We ran DFT (LDA) on the (100) face of NiCaSb2 in P4/nmm, No. 129 (8.6 Å film) and found that its computed electronic band gap is 0.00 eV.
When Ca2ZrSnS6 in P21/c is calculated with PBE0@PBE, the computed electronic band gap is 2.27 eV.
When a two-dimensional (2D) nanosheet of NbS2Br2 in C2/m, No. 12 (1 layer) is calculated with rVV10, the computed electronic band gap is 1.54 eV.
When the (11-20) face of Ti2MgC in R-3m, No. 166 (7.7 Å film) is calculated with DFT (PBEsol), the computed electronic band gap is 0.00 eV.
When the (11-20) surface of ScInN2 in P3m1 (7.1 Å film) is calculated with HISS, the computed electronic band gap is 2.62 eV.
When the (110) surface of Ta2NbWC4 in P4mm (6.6 Å film) is calculated with DFT (PBEsol), the computed electronic band gap is 0.00 eV.
When a (010) surface slab of Ga2Nb3Ti (about 13 Å thick (on the ordered crystal's own axes), with In for the outermost Ga) is calculated with hybrid DFT (HSE06), the computed electronic band gap is 0.00 eV.
We ran HISS on the (11-20) surface of KUF6 in R-3 (7.7 Å film) and found that its computed electronic band gap is 6.14 eV.